Computed values

With RPA@r2SCAN, we obtain for Ca2CdAg (P4/mmm) an energy of mixing from CaAg and CaCd in the Pm-3m structure of 19.63 meV/atom.